BaAu₄As₂ (space group C2/m, no. 12), (100) slab, t_film = 12.0 Å / OFR2 / DOS within ~0.2 eV of EF 0.218 states/eV per atom
LaMnGe (space group P4/nmm), Sn substituting for Ge, 1 in 8 / r2SCAN+rVV10 / DOS within ~0.4 eV of EF 0.589 states/eV per atom / spin polarization near EF -44.95 % / cell spin magnetic moment 30.78 μ_B / maximum local spin moment 4.053 μ_B
YMnRuC₂ (space group I-4m2, no. 119), Ru-site Co (Co_Ru), site fraction 1/5 / r2SCAN (remark: doubtful: it relaxed to a cell whose proportions differ from the given one's by over 8%) / DOS within ~0.4 eV of EF 0.440 states/eV per atom / spin polarization near EF -19.97 % / cell spin magnetic moment 10.6 μ_B / maximum local spin moment 2.465 μ_B
Mn2Pt10AsP (space group I4/mmm) / PBEsol / ΔEf -0.3 eV/atom
manganese aluminum (space group P4/mmm, no. 123), (101) slab, t_film = 12.8 Å / WC / net spin moment 1.2 μB/atom
Rb₂WClI₃Br₂ (space group Cm, no. 8) / PBEsol / polycrystalline shear wave velocity 1.030 km/s / Debye temperature (elastic) 105.4 K
In₆Ga₂Te₅SeS₂ (space group Cm, no. 8) / MACE-MPA-0+D3(BJ) (machine-learned potential) / Voigt–Reuss–Hill shear modulus 12.02 GPa / E_VRH 30.77 GPa / ω_max(Γ) of the simulation cell 252.7 1/cm / alloy formation enthalpy from the R3m parent compounds In₃GaSe₃S and In₃GaTe₃S 10.59 meV per atom / VRH Poisson's ratio 0.280
Mg2GeO4 (space group Fd-3m), Pb substituting for Mg, 1 in 16 / optB88-vdW (remark: doubtful: it includes the strain energy of another functional's geometry) / ΔE_sub 6.5 eV
RuNiCu9Al (space group P3m1), neutral Cu vacancy (next to 8 Cu), 36-atom cell / SG4 / DOS within ~0.4 eV of EF 0.672 states/eV per atom
Cu₂CdGeSe₂S₂ (space group Fmm2, no. 42) / SCAN+rVV10 (remark: doubtful: it includes the strain energy of another functional's geometry) / alloy formation enthalpy from the I-42m parent compounds Cu₂CdGeSe₄ and Cu₂CdGeS₄ 6.964 meV per atom
PbMn₂Br₆ (space group C2/m, no. 12), two-dimensional structure, 1L / r2SCAN+rVV10 / theoretical band gap Eg 2.9 eV
Ag₂PO₄ (space group I4/mmm, no. 139), neutral interstitial H atom (Hᵢ), 28-atom supercell / HSE06 / DOS within ~0.4 eV of EF 0.213 states/eV per atom
ScPd₅S (space group P4/mmm, no. 123), neutral vacancy on the Sc sublattice (V_Sc), 28-atom supercell, referenced to the pure elements / OFR2 (remark: doubtful: it includes the strain energy of another functional's geometry) / formation enthalpy 4.6 eV
ScSb₅Se₆Te₃ (space group Cm, no. 8) / HSE06+D3 / theoretical smallest direct gap 1.005 eV
gurimite (barium orthovanadate), O-site H (H_O) (5-fold site), site fraction 1/16 / r2SCAN / theoretical energy separation between the highest filled and lowest empty states 0.869 eV
Hg2STe (space group I-42d) / PET-MAD-S 1.6 (machine-learned potential) / V/N 30 Å3/atom
Hf₃AlN (space group Cmcm, no. 63) / HISS / V/N 17 Å3/atom
Sn2PN3 (space group P21) / SG4 (remark: doubtful: it includes the strain energy of another functional's geometry) / alloy formation enthalpy from the Pa-3 parent compounds SnN₂ and SnP₂ 126.2 meV per atom
TaCoCuAl (space group P4mm, no. 99), Co-site Au (Au_Co), site fraction 1/8 / r2SCAN+rVV10 / ΔE_sub 0.9 eV
Ca₆Mg₃Cu₁₀Au₂Ga₉ (space group P2, no. 3), distant pair / vdW-DF2 (remark: doubtful: it includes the strain energy of another functional's geometry) / defect–defect interaction energy (negative if attractive) -0.515 eV
Zr₁₀NiSnSb₄ (space group C2, no. 5), neutral antisite Ni on the Zr sublattice (Ni_Zr) (6-fold site), 32-atom supercell / r2SCAN / mean outward displacement of first-shell atoms from the defect site -0.061 Å / maximum host-atom displacement 0.139 Å
pyrite platinum pernitride, Pt-site Ni (Ni_Pt), site fraction 1/16 / r2SCAN0 / theoretical widest gap in the density of states around EF 1.917 eV / theoretical energy separation between the highest filled and lowest empty states 1.917 eV
Cd3HgS2Te2 (space group R3m), I substituting for Te (next to 1 Cd and 3 Hg), 1 in 8 / r2SCAN / ΔE_sub 0.2 eV
YAgPb₂S₄ (space group P2/m, no. 10) / r2SCAN / calculated density 6.410 g cm⁻³ / avg. NN distance rNN 2.822 Å / unit-cell edge length a 6.964 Å / cell length b 4.065 Å / c-axis lattice parameter 7.165 Å / cell angle beta (conventional cell) 109.2 °